Simulation summary

Formula; Symmetry; Case; Functional; Remark; Result
reaction Rh(CH2CHCHCH2)(Cp)* → Rh(CH2CHCCH2)(Cp)* + H* on Rh(211) precovered with 1.7 (Cp) per nm²; -; slab cell with a surface area of 1.78 nm²; RPBE//rev-vdW-DF2; "the layer rearranges into a higher form than its reference, and a lower one may exist; the search may have missed a lower arrangement of the layer"; transition-state energy relative to the gas-phase reactant 1.53 eV
3C-SiC; F-43m; Mo on Si's site, net spin 1 μB at charge +1 and 2 μB at charge 0; DD-r2SCAN; -; "transition level ε(+1/0) measured from the VBM 1.32 eV; transition level ε(+1/0) measured down from the CBM 1.28 eV"
pristine Al(111) surface; -; "reaction Br* + H* → HBr (ligand's removal by adsorbed hydrogen; following HBr → Br* + H*), in-plane supercell area 1.10 nm²"; r2SCAN+rVV10; not checked against measurements; "barrier height with respect to the start of the path 1.14 eV; backward barrier from the adsorbed products 0.11 eV; overall barrier height, largest energy difference between any state and a later, higher one, counting desorption 1.25 eV"
SiH(CH₃)₃* → SiH(CH₃)₂* + CH₃* on Ru(0001) precovered with 11.8 F atoms/nm²; -; slab cell with a surface area of 1.02 nm²; RPBE//rev-vdW-DF2; "only an estimate, as no saddle converged; the reactant is unbound in this method, so this means little"; energy barrier for the surface reaction from the adsorbed initial state 2.74 eV
hydroxylated α-Al2O3(0001), with 15.3 bridging OH per nm²; -; "reaction O-AlMe(OiPr)* + OH → O-Al(OH)(OiPr)* + Me (ligand's substitution by a radical; following O-H* + AlMe2(OiPr) → O-AlMe(OiPr)* + CH4; the grafted Al is bonded to one O and one OH of the surface), 1.37 nm² cell"; HSE06-D3(BJ)//r2SCAN+rVV10; not checked against measurements; "energy of the separated products relative to the separated reactants -1.93 eV; pre-desorption reaction energy, from separated reactants to adsorbed products -2.24 eV; product desorption energy 0.30 eV"
reaction AlH(CH3)2* → AlH(CH3)* + CH3* on Al-terminated γ-TiAl(110) precovered with 4.4 N(CH3)2 per nm²; -; slab cell with a surface area of 1.37 nm²; r2SCAN+rVV10//rev-vdW-DF2; "the same calculation in rev-vdW-DF2 missed its lab check on clean surfaces' barriers; the layer rearranges into a higher form than its reference, and a lower one may exist; only an estimate, as no saddle converged; the slab's lower magnetic state isn't used; further bonds break past the saddle"; "E_a,rev (from separately adsorbed products) 1.53 eV; transition-state energy relative to the gas-phase reactant -0.40 eV"
perovskite CaTiO3 with 1 Na for Ca and 1 Ta for Ti in 8 formula units; -; one quasi-random cell, stress-free, space group P1, pseudocubic axes a ≤ b ≤ c; PBEsol on r2SCAN+rVV10 geometries; this method missed its lab check; "electronic contribution to the permittivity along a 6.05; b-axis optical permittivity 6.01; ε^∞_cc 5.95"
cubic O₃Y₂; -; Co_Y, charge +2, spin 3, on the Y site with 6 O at a mean 2.28 Å, about C1 symmetry, nucleus: Co with 4 O at 1.83 to 1.85 Å, part of the defect and with the most spin; HSE06; a lower, rearranged state exists; "Voronoi spin population of the atom 3.306 electrons; integrated s spin density inside the atomic PAW sphere -0.014 electrons; p-orbital spin population in the atom's PAW sphere 0.060 electrons; integrated d spin density inside the atomic PAW sphere 3.228 electrons"
vacant O site in amorphous In–Ga–Zn oxide (In:Ga:Zn = 1:2:1); -; mean over 5 sites with 1 In + 1 Ga + 1 Zn around the O site, Fermi level at the conduction band minimum, against ½O2; HSE06; "a learned potential made the glass; not checked against measurements"; charged-state formation energy (q = +2) 4.15 eV
Pd₂Si(101̄0) surface; P6̄2m, no. 189; Fe2P-type structure, 16.8 Å slab, relaxed in the 1×1 cell, cut between atomic planes 1.49 Å apart, with Pd and Si outermost on one side and Pd on the other, on the side cut with Pd and Si outermost, for the Si atom 0.12 Å below the outermost atom; r2SCAN; "may depend on the slab's thickness; the slab may have begun to change phase, so it may depend on the thickness"; "outward displacement from the ideal bulk position -0.08 Å; in-plane shift Δr_∥ from the bulk lattice site 0.14 Å; partial charge from Bader analysis 0.83 e; closest Si-Pd contact 2.38 Å"
amorphous InGaZnO_x (In/Ga/Zn molar ratio 3/1/1); -; "In atom (with a share of the trapped electrons; neighbours O at 2.15, 2.20, 2.24, 2.27 and 2.44 Å; nearest metal In at 2.93 Å; 1.95 Å from the defect) at an O vacancy (charge 0; the missing O was bonded to 3 In and 1 Zn; nearest metals In at 2.0 Å, In at 2.1 Å, Zn at 2.5 Å, In at 2.7 Å and Zn at 2.9 Å)"; r2SCAN; "such values missed their lab check, which had only other elements; a learned potential made the glass; it may ionize in a larger cell"; "indium-115 quadrupolar coupling C_Q -107 MHz; electric field gradient asymmetry parameter 0.83"
monoclinic HfO₂; -; nearest-neighbor Liᵢ–Ca_Hf pair, charge 0, spin 1/2, about C1 symmetry, nucleus: Hf with 7 O at 2.04 to 2.24 Å, 3.43 Å from the atom with the most spin; HSE06; "this charge is never the stable one; the isotropic part lacks core polarization"; "¹⁷⁷Hf HFC principal value A_ii (lowest in magnitude) -8.27 MHz; hafnium-177 hyperfine interaction tensor eigenvalue with the middle absolute value -9.10 MHz; largest-magnitude principal value of the ¹⁷⁷Hf hyperfine tensor -9.74 MHz"